DFT results

compound	space group	case	method	remark	result
a-InGaZnO$_4$ model prepared by cooling at 270 K/ps	-	O atom (bonded to 2 In, 1 Ga and 1 Zn; 3.44 Å from the defect) at interstitial H (charge -1; as a hydroxyl; nearest metals Ga at 2.4 Å, In at 2.6 Å, In at 2.6 Å, Zn at 3.0 Å and Ga at 3.2 Å)	HSE06 on r²SCAN geometries	such values missed their lab check; a learned potential made the glass; it may ionize in a larger cell; metals trap two of the electrons, and in HSE06 such forms are almost never as stable as charge +1; includes a lasting rearrangement of the glass	¹⁷O QCC (C_Q) 3.20 MHz
β-Si$_3$N$_4$(0001) terminated by 6.0 OH and 6.0 NH per nm², after substitution of 6.0 OH per nm² by Cl	-	removal of one surface atom as SiCl4(g), cell area 1.50 nm²	r²SCAN+rVV10	not checked against measurements; an upper bound; the starting surface has a lower form	energy required for removal at the least strongly held site found, any ligands being taken from the surface 8.41 eV
ZnSe (zinc monoselenide)	F$\bar{4}$3m, no. 216	N on Se's site at the intrinsic stacking fault on (111), net charge -1 e	PBEsol on r²SCAN geometries	not checked against measurements	dopant segregation energy at the site closest to the fault plane, taken from the side of the polar fault with the lower dopant energy, negative values meaning segregation is favored 0.040 eV; minimum segregation energy over sites near the planar fault, for the side of the polar fault on which the defect has the lower energy, negative if bound to the fault 0.014 eV
Ru at the Σ7 (321)/[$\bar{1}$11] symmetric tilt GB in bcc Mo	-	replacing molybdenum 1.8 Å from the grain-boundary plane, one solute atom for every 0.93 nm²	r2SCAN	this method missed its lab check	segregation energy relative to a substitutional site in bulk Mo (negative = favorable segregation) -0.73 eV
Ca-Si co-doped wurtzite GaN with 4.17% Ca and 4.17% Si on the cation sites	-	no applied stress, one SQS realization with cell contents Ga$_{44}$Ca$_2$Si$_2$N$_{48}$	r²SCAN+rVV10	-	mean Z* of Ga normal to the c axis 2.64 e; mean Z*$_∥$(Ga), parallel to c 2.77 e; mean Z* of Ca normal to the c axis 2.17 e; mean Z*$_∥$(Ca), parallel to c 2.30 e; mean Z* of Si normal to the c axis 3.14 e; mean Z*$_∥$(Si), parallel to c 3.20 e
the reaction Rh(acac)(cod)* → Rh(cod)* + acac* on Rh(111) precovered with 5.1 H per nm²	-	1.57 nm² cell, acac: acetylacetonate, cod: 1,5-cyclooctadiene	optB88-vdW//rev-vdW-DF2	the same calculation in rev-vdW-DF2 missed its lab check on clean surfaces' barriers; DFT didn't follow the whole path; an earlier saddle may be higher; the clean surface's value is doubtful	change in transition-state energy from the clean surface, with both energies relative to the gas 0.07 eV
Cu$_3$Al	Pmmn, no. 59	free-standing 0.21 nm thick (100) film, 1 layer of atoms, conduction parallel to [010] at 300 K, indexed with lattice parameter b greater than a	RPBE on rescaled r²SCAN geometries	not checked against measurements	width-normalised ballistic conductance for a chemical potential shift of -0.2 eV 3.89 G₀/nm; width-normalised ballistic conductance for a chemical potential shift of -0.1 eV 3.60 G₀/nm; width-normalised ballistic conductance for a chemical potential shift of +0.1 eV 3.07 G₀/nm; width-normalised ballistic conductance for a chemical potential shift of +0.2 eV 3.46 G₀/nm
a-InGaZnO (In:Ga:Zn = 1:3:6)	-	O atom (bonded to 2 Ga and 2 Zn at 1.83 to 2.21 Å), defect-free, melt-quenched sample 2	HSE06 on r²SCAN geometries	such values missed their lab check; a learned potential made the glass	¹⁷O QCC (C_Q) -3.18 MHz
fluorinated ($\bar{1}$11) surface of monoclinic HfO$_2$ with 18.3 F atoms per nm²	-	ligand transfer F* + Al(C2H5)3 → C2H5* + AlF(C2H5)2, which hands C2H5 to a top Hf atom (originally bonded to 5 F and 3 O), cell area 1.31 nm²	rev-vdW-DF2//r²SCAN+rVV10	r2SCAN+rVV10 missed its lab check on barriers; a higher saddle may lie on the way; the starting site has a lower form; the surface is metastable, as it has a lower form	forward activation barrier starting from the adsorbed reactant 0.47 eV; transition state energy with respect to the separated reactants -0.28 eV; barrier for the reverse step, starting from the adsorbed products 1.17 eV; overall barrier including desorption (largest rise from any state to a later one) 1.61 eV
wurtzite cadmium monosulfide	-	Cr interstitial defect (Cr$_{\mathrm{i}}$)	HSE06	a lower state may be missing; a further charge may be stable; this method missed its lab check	most positive stable charge state 2 e; lowest stable charge state 0.00 e
isolated W adatom on one Au layer pseudomorphic with Ru(0001)	-	-	r²SCAN+rVV10	the adatom is metastable, as it's lower once it enters or rearranges the surface; functionals disagree on its spin; the added element's arrangement is assumed	nearest-neighbor Au distance at the lowest-energy site 2.70 Å; h$_{ad}$ at the global-minimum site (zero at the clean surface's outermost atom) 2.21 Å; Bader partial charge at the energetically preferred site 0.68 e; magnitude of the Hirshfeld atomic spin population N↑ − N↓ of the adatom at the minimum-energy site 3.59 μB
single interstitial Li atom in a-SiO$_2$	-	E$_F$ = (E$_{VBM}$ + E$_{CBM}$)/2	PBEsol on r²SCAN geometries	not checked against measurements; a learned potential made the glass	most stable charge state 1 e